Computed values

compound, space group, system, method, remark, result
InGeS3, #162, -, SevenNet-l3i5 (machine-learned potential), doubtful: it includes the strain energy of another functional's geometry, formation energy per atom -0.40 eV/atom
Bi2In2S5O, #1, -, r2SCAN, -, average distance between S and its 4 nearest neighbours 2.762 Å
GaPOSeS2, P1, -, r2SCAN+D3(BJ), -, calculated VBM–CBM gap 2.92 eV
barium calcium hydride (Ba2CaH6), #164, -, r2SCAN, -, mean atomic volume 16.2 Å³ per atom
Cs2SnCl5Br, #107, -, PBEsol+D3, -, CBM effective mass 0.48 m₀
V6AlSn intermetallic, #200, -, PBEsol+DMFT, -, largest long-lived d-shell local moment in the paramagnetic state 0.451 Bohr magnetons; maximum instantaneous local moment of a d shell 1.954 Bohr magnetons; quasiparticle mass renormalization 1.429
hafnium titanium niobium nitride (Hf2Ti3NbN6), #187, -, PET-OMAD-S (machine-learned potential), -, G_VRH 143.1 GPa; Young's modulus (Voigt–Reuss–Hill average) 362.0 GPa; elastic stiffness coefficient c11 467.3 GPa; elastic stiffness coefficient c12 157.9 GPa; elastic stiffness coefficient c13 137.3 GPa; elastic stiffness coefficient c33 512.5 GPa
TiSTe, #187, -, HSE06+D3(BJ), -, mean atomic volume 21.3 Å³ per atom
scandium indium nitride (Sc4InN5), #87, -, LDA, doubtful: it includes the strain energy of another functional's geometry, formation energy per atom -1.83 eV/atom
ZnTe (zinc telluride), -, uniaxially strained by +2.4% along [110], PBEsol, -, ΔE vs. the undeformed cell 2.782 meV per atom; axial stress under uniaxial loading (tensile positive) 1.499 GPa
Ag4Cl3Br, #121, uniaxially strained by -0.75% along [001], HISS, -, calculated VBM–CBM gap 3.23 eV
Li2PtH4, I4/mmm, -, HSE06, -, density ρ 5.379 g/cm^3; mean nearest-neighbor separation 1.806 Å; lattice constant a 4.783 Å; c lattice constant 5.748 Å; mean Li-site bond distance (CN = 8) 2.220 Å